Computed values

w-AlN, -1% uniaxial strain along [0001] by PBE+D2 -> CBM effective mass 0.30 m_0
HgSO<sub>4</sub> (#216) by PBE+D3(BJ) -> CBM effective mass 0.44 m_0